Computed values

Calculations on the etch step (*CH2)(*O)2SiF + H2O(g) → (*CH2)(*O)SiF(OH) + *OH (H2O breaking the Si-O back bond; CH2 in place of one of the site's O neighbours) on α-cristobalite SiO₂(101) surface with 4.9 single silanols/nm² (1.63 nm² surface cell) with r2SCAN+rVV10 yield a d(Si–O) of the new bond in the product of 1.64 Å and a d(O–H) of the new bond in the product of 0.98 Å.